Task: estimate the transition-state theory on HSE06-D3(BJ)//r2SCAN+rVV10 result for the reaction O-H* + TiI4 → O-TiI3* + HI on SiOCH model surface of methylated a-SiO2 (2.8 Si-CH3/nm², 1.4 OH/nm²) (1.45 nm² cell, gas at 10 Pa) (remark: r2SCAN+rVV10 missed its lab check on sticking probabilities; one patch of a glass that a learned potential made; the slab may have a lower form).
Answer: Arrhenius activation energy of the reaction from the adsorbed state (250 °C) 0.37 eV, log10 of the rate constant of the reaction from the adsorbed state in s⁻¹ (250 °C) 8.7, log10 of the reverse rate constant in s⁻¹ (250 °C) 6.0 and log10 of the reaction probability per collision (250 °C) -0.9